{"formula": "RbFe(SO4)2", "sg": "P-3", "xc": "DFT-HSE06", "theoretical E_g^dir [eV]": 3.73}
{"formula": "TlVI4", "sg": "P-1", "xc": "DFT-HSE06", "theoretical E_g^dir [eV]": 1.17}
{"formula": "ZnBeSi2N4", "sg": "I-4", "xc": "DFT-HSE06", "theoretical E_g^dir [eV]": 4.96, "bandgap calculated with spin–orbit coupling (SOC) [eV]": 4.79}
{"formula": "C10H16CuIN4Se2", "sg": "C2/c", "xc": "r2SCAN+rVV10", "theoretical E_g^dir [eV]": 3.11, "bandgap calculated with spin–orbit coupling (SOC) [eV]": 3.01}
{"formula": "AgBi2SbO6", "sg": "R3", "xc": "DFT-HSE06", "theoretical E_g^dir [eV]": 3.99, "bandgap calculated with spin–orbit coupling (SOC) [eV]": 3.27, "theoretical SOC-corrected minimum direct gap [eV]": 3.43}
{"formula": "C7H6Cl2N2O", "sg": "P2_1/c", "xc": "DFT-HSE06", "theoretical E_g^dir [eV]": 5.00, "bandgap calculated with spin–orbit coupling (SOC) [eV]": 4.97}
{"formula": "Li2Ba2US5", "sg": "C2/m", "xc": "DFT-HSE06", "theoretical E_g^dir [eV]": 2.36}
{"formula": "C16H10Cl2N2O4", "sg": "P2_1/c", "xc": "DFT-HSE06", "theoretical E_g^dir [eV]": 1.85, "bandgap calculated with spin–orbit coupling (SOC) [eV]": 1.81}
{"formula": "NaSb", "sg": "P2_1/c", "xc": "DFT-HSE06", "theoretical E_g^dir [eV]": 1.11, "bandgap calculated with spin–orbit coupling (SOC) [eV]": 0.89, "theoretical SOC-corrected minimum direct gap [eV]": 1.08, "measured": "band gap = 0.8 eV (monoclinic, approximate)"}
{"formula": "Ni5(PO4)4", "sg": "P-1", "xc": "DFT-HSE06", "theoretical E_g^dir [eV]": 1.28}
{"formula": "Pt3P2S8", "sg": "P-3m1", "xc": "DFT-HSE06", "theoretical E_g^dir [eV]": 2.93, "bandgap calculated with spin–orbit coupling (SOC) [eV]": 2.58, "theoretical SOC-corrected minimum direct gap [eV]": 2.62}
{"formula": "SrAu2S2", "sg": "I41/amd", "xc": "DFT-HSE06", "theoretical E_g^dir [eV]": 2.42, "bandgap calculated with spin–orbit coupling (SOC) [eV]": 2.15, "theoretical SOC-corrected minimum direct gap [eV]": 2.15}